Calculations on monoclinic Ca₂ZrVO₆ (P2₁/c) with r2SCAN+U yield a shear modulus of 94.3 GPa, an E of 240 GPa, a Poisson's ratio ν of 0.27, a volumetric mass density of 4.46 g cm⁻³, an incompressibility K of 176 GPa and a universal anisotropy index A^U of 0.15.
With DFT-HSE06, we obtain for orthorhombic Pd₆Au₅Sb (Immm) a calculated band gap of 0.0 eV.
Calculations on tetragonal Ca₂Cu₄ZnGe₃ (P4̄m2) with DFT-r2SCAN yield a ħω_p (intraband, unscreened) of 5.43 eV, a smallest principal Drude plasma energy ħω_p of 5.04 eV, a lowest plasmon excitation energy of 14.14 eV, a −Re(ε)/Im(ε) at a wavelength of 633 nm of 0.81, an absorptance averaged over the solar spectrum in the opaque limit of 34 % and a luminous transmittance T_lum for a 10 nm thin film of 38 %.
Calculations on hexagonal Sc₅Ga₃Al (P6₃/mcm) with DFT-r2SCAN yield a saturation magnetisation μ_0M_s of 0.045 T and a spin polarization ratio at the Fermi level of 15 %.